crystal & space group & system & method & remark & E_ads per Cl atom (vs. ½ Cl2, negative = exothermic, ZPE excluded) [eV] \\
\hline
tantalum phosphide (TaP) & I41md & self-supporting film (orientation (001), thickness 1.14 nm), non-symmetric slab, 8 layers of atoms, tantalum-terminated upper face decorated with ordered chlorine adatoms at an areal density of 9 nm⁻² & PBEsol on rescaled r2SCAN geometries & not checked against measurements & -3.51 \\